r2SCAN gives hexagonal AlC<sub>2</sub>SnTi<sub>4</sub> [P-6m2] an average DOS within approximately ±0.2 eV of the Fermi level of 0.344 states/eV per atom. r2SCAN+rVV10+SOC gives monoclinic ordered NiTe<sub>0.25</sub>S<sub>0.75</sub> [Pm] (uniaxial [100] strain of +0.75%) an average DOS within approximately ±0.2 eV of the Fermi level of 0.701 states/eV per atom. r2SCAN+SOC gives tetragonal FeW<sub>5</sub> [P4/mmm] an average DOS within approximately ±0.2 eV of the Fermi level of 0.481 states/eV per atom, a largest on-site spin moment of 2.506 μ_B and a maximum on-site orbital magnetic moment (absolute value) of 0.131 μ_B. r2SCAN predicts that V7Pt [I4/mmm] has an average DOS within approximately ±0.2 eV of the Fermi level of 0.702 states/eV per atom.